| Crystal | System | Functional | Remark | Result |
|---|---|---|---|---|
| isolated neutral Co–Te atom pair | lowest state found, impact parameter b = 0, vs. Ecm | scalar-relativistic Hartree-Fock | not checked against measurements | distance of closest approach (at 1 eV) 2.078 Å; distance of closest approach (at 3 eV) 1.914 Å; distance of closest approach (at 10 eV) 1.666 Å; distance of closest approach (at 30 eV) 1.408 Å; distance of closest approach (at 100 eV) 1.116 Å; distance of closest approach (at 300 eV) 0.869 Å |
| isolated neutral Ca–Ru atom pair | lowest state found, impact parameter b = 0, vs. Ecm | scalar-relativistic ωB97M-V | not checked against measurements | distance of closest approach (at 1000 eV) 0.577 Å; distance of closest approach (at 3000 eV) 0.3953 Å |
| isolated neutral N–Sn atom pair | lowest state found, impact parameter b = 0, vs. Ecm | scalar-relativistic MP2 | not checked against measurements | distance of closest approach (at 1 eV) 1.511 Å; distance of closest approach (at 3 eV) 1.446 Å; distance of closest approach (at 10 eV) 1.313 Å; distance of closest approach (at 30 eV) 1.130 Å; distance of closest approach (at 100 eV) 0.881 Å; distance of closest approach (at 300 eV) 0.658 Å |
| an isolated pair of neutral C and Xe atoms | lowest electronic state found, head-on collision, by centre-of-mass energy | scalar-relativistic CCSD(T) | not checked against measurements | distance of closest approach (at 1 eV) 1.951 Å; distance of closest approach (at 3 eV) 1.716 Å; distance of closest approach (at 10 eV) 1.449 Å; distance of closest approach (at 30 eV) 1.203 Å; distance of closest approach (at 100 eV) 0.922 Å; distance of closest approach (at 300 eV) 0.663 Å |
| isolated neutral W–Pt atom pair | lowest state found, impact parameter b = 0, vs. Ecm | scalar-relativistic PBE0 | not checked against measurements; lacks spin-orbit coupling, which matters here | distance of closest approach (at 1 eV) 1.819 Å; distance of closest approach (at 3 eV) 1.757 Å; distance of closest approach (at 10 eV) 1.628 Å; distance of closest approach (at 30 eV) 1.452 Å; distance of closest approach (at 100 eV) 1.219 Å |
| an isolated pair of neutral Ru and Ag atoms | lowest electronic state found, head-on collision, by centre-of-mass energy | scalar-relativistic ωB97M-V | not checked against measurements | distance of closest approach (at 1 eV) 2.026 Å; distance of closest approach (at 3 eV) 1.908 Å; distance of closest approach (at 10 eV) 1.693 Å; distance of closest approach (at 30 eV) 1.443 Å; distance of closest approach (at 100 eV) 1.164 Å; distance of closest approach (at 300 eV) 0.924 Å |
| an isolated pair of neutral Li and I atoms | lowest electronic state found, head-on collision, by centre-of-mass energy | scalar-relativistic PBE0 | not checked against measurements | distance of closest approach (at 1000 eV) 0.3395 Å; distance of closest approach (at 3000 eV) 0.206 Å |
| an isolated pair of neutral Ba and Hf atoms | lowest electronic state found, head-on collision, by centre-of-mass energy | scalar-relativistic CCSD(T) | not checked against measurements; lacks spin-orbit coupling, which matters here | distance of closest approach (at 1 eV) 2.343 Å; distance of closest approach (at 3 eV) 2.141 Å; distance of closest approach (at 10 eV) 1.875 Å; distance of closest approach (at 30 eV) 1.593 Å; distance of closest approach (at 100 eV) 1.281 Å; distance of closest approach (at 300 eV) 1.010 Å |
| an isolated pair of neutral V and Tl atoms | lowest electronic state found, head-on collision, by centre-of-mass energy | scalar-relativistic r2SCAN | not checked against measurements; r2SCAN's free V atom has a configuration that isn't the lowest in CCSD(T); lacks spin-orbit coupling, which matters here | distance of closest approach (at 1 eV) 2.065 Å; distance of closest approach (at 3 eV) 1.935 Å; distance of closest approach (at 10 eV) 1.709 Å; distance of closest approach (at 30 eV) 1.446 Å; distance of closest approach (at 100 eV) 1.144 Å |
| isolated neutral Sc–La atom pair | lowest state found, impact parameter b = 0, vs. Ecm | scalar-relativistic PBE0 | not checked against measurements | distance of closest approach (at 1000 eV) 0.609 Å; distance of closest approach (at 3000 eV) 0.4283 Å |
| an isolated pair of neutral N and Sc atoms | lowest electronic state found, head-on collision, by centre-of-mass energy | scalar-relativistic r2SCAN | not checked against measurements | distance of closest approach (at 3000 eV) 0.2089 Å |
| isolated neutral Ti–I atom pair | lowest state found, impact parameter b = 0, vs. Ecm | scalar-relativistic MP2 | not checked against measurements; less sure, as one determinant describes the pair poorly | distance of closest approach (at 1 eV) 1.965 Å; distance of closest approach (at 3 eV) 1.880 Å; distance of closest approach (at 10 eV) 1.692 Å |